DFT results

Calculations on a neutral Cr vacancy in K2Cr2O7 (C2/c) (44-atom cell, from the pure elements) with r2SCAN+rVV10 (remark: doubtful: it includes the strain energy of another functional's geometry) yield an E_f of 14.12 eV.
With MACE-MPA-0 (machine-learned potential), we obtain for a neutral Sc-on-Sr antisite in Sr2ScTiO6 (C2/m) (30-atom cell, from the pure elements) an E_f of -2.72 eV.
With PBEsol, we obtain for a neutral Te antisite on the S site (Te_S) in Ca3STe2 (P6_3/mmc, No. 194) (36-atom supercell, elemental reference states) an E_f of 0.80 eV.
Calculations on a neutral vacant La site (Vac_La) in LaCoO3 (R-3c, No. 167) (40-atom supercell, elemental reference states) with r2SCAN+rVV10 (remark: doubtful: it includes the strain energy of another functional's geometry) yield an E_f of 11.18 eV.
With MACE-MPA-0 (machine-learned potential), we obtain for a neutral Hf vacancy in 1T-HfTe2 (P-3m1) (27-atom cell, Hf-rich) (remark: doubtful: it includes the strain energy of another functional's geometry) an E_f of 4.19 eV.
With AM05, we obtain for a neutral vacant Ni site (Vac_Ni) in NbNi2 (I4/mmm, No. 139) (Ni-rich limit, 27-atom supercell) (remark: doubtful: it includes the strain energy of another functional's geometry) an E_f of 2.09 eV.
Calculations on a neutral Sc antisite on the In site (Sc_In) in ScCo2In (P4/mmm, No. 123) (32-atom supercell, elemental reference states) with PBEsol yield an E_f of -0.36 eV.
Calculations on a neutral Au vacancy in Sr2AuSb (Fm-3m) (32-atom cell, from the pure elements) with r2SCAN yield an E_f of 1.14 eV.
With PET-OMat-S (machine-learned potential), we obtain for a neutral Ir vacancy in NbRuIr2 (P4/mmm) (32-atom cell, from the pure elements) an E_f of 3.12 eV.
With BLYP, we obtain for a neutral In vacancy (next to 2 As and 2 S) in AgIn3As2S2 (P-4m2) (32-atom cell, from the pure elements) (remark: doubtful: it includes the strain energy of another functional's geometry) an E_f of 2.40 eV.
Calculations on a neutral Rh antisite on the As site (Rh_As) in BaFeRhAs2 (I-4m2, No. 119) (25-atom supercell, elemental reference states) with r2SCAN+rVV10 (remark: doubtful: the cells may be in different spin or electronic states, so their differences needn't come from the stated change) yield an E_f of 1.01 eV.
With PBEsol, we obtain for a neutral vacant Na site (Vac_Na) (site 1 of 2) in Na2SrSnCl6 (R3, No. 146) (30-atom supercell, elemental reference states) an E_f of 3.41 eV.
With vdW-DF-C09, we obtain for a neutral Si antisite on the Cu site (Si_Cu) in ScRhCuSi2 (I-4m2, No. 119) (25-atom supercell, elemental reference states) (remark: doubtful: it includes the strain energy of another functional's geometry) an E_f of 0.18 eV.
With r2SCAN, we obtain for a neutral vacant Si site (Vac_Si) (next to 4 Hf, 4 Si and 1 Ti) in HfTiNbSi6 (Cm, No. 8) (36-atom supercell, elemental reference states) an E_f of 1.56 eV.
Calculations on a neutral Se vacancy in Ba3Cu2Fe2O5Se2 (I4/mmm) (28-atom cell, from the pure elements) with AM05 (remark: not the ground state; doubtful: it includes the strain energy of another functional's geometry) yield an E_f of 2.86 eV.
Calculations on a neutral Ba vacancy in Ba2In7Al (P-4m2) (30-atom cell, from the pure elements) with r2SCAN+SOC (remark: doubtful: it includes the strain energy of another functional's geometry) yield an E_f of 3.07 eV.
Calculations on a neutral vacant Ga site (Va_Ga) (site 2 of 2) in VFe4Ga3 (I4/mmm, No. 139) (32-atom supercell, elemental reference states) with SevenNet-0 (machine-learned potential) yield an E_f of 1.79 eV.
With PBEsol, we obtain for a neutral vacant Al site (Vac_Al) (next to 4 Cu and 4 Ni) in Ni3CuAl4 (Pmmm, No. 47) (32-atom supercell, elemental reference states) an E_f of 1.88 eV.
Calculations on a neutral vacant Bi site (Vac_Bi) in Sc5Ni2Bi (I4/mcm, No. 140) (32-atom supercell, elemental reference states) with HSE06 (remark: doubtful: it includes the strain energy of another functional's geometry) yield an E_f of 2.83 eV.
With HSE06, we obtain for a neutral vacant Si site (Vac_Si) (site 1 of 3) in PtNi2Si3 (R3m, No. 160) (24-atom supercell, elemental reference states) (remark: doubtful: it includes the strain energy of another functional's geometry) an E_f of 2.40 eV.
Calculations on a neutral Sb antisite on the P site (Sb_P) (site 5 of 7) in ordered In0.875Ga0.125P0.875Sb0.125 (Cm, No. 8) (32-atom supercell, elemental reference states) with HSE06 (remark: doubtful: it includes the strain energy of another functional's geometry) yield an E_f of 0.75 eV.
Calculations on a neutral Ag vacancy in Rb2AgCl7 (C2/m) (40-atom cell, from the pure elements) with r2SCAN yield an E_f of 2.54 eV.
With HSE06, we obtain for a neutral Pt antisite on the Al site (Pt_Al) (5-fold site) in BaPtAl6 (P4/mmm, No. 123) (32-atom supercell, elemental reference states) (remark: doubtful: it includes the strain energy of another functional's geometry) an E_f of -1.97 eV.
Calculations on a neutral Au vacancy in RbK3Au2Sb2 (Pm) (32-atom cell, from the pure elements) with HSE06 (remark: doubtful: it includes the strain energy of another functional's geometry) yield an E_f of 1.50 eV.